| Compound | Symmetry | Theory | Quantum efficiency η at λ = 470 nm [%] |
|---|---|---|---|
| zinc-blende AlP | F-43m | a photodiode's simulation (drift-diffusion, with HSE06's gap and AMSET on r²SCAN's bands) | 0.00 |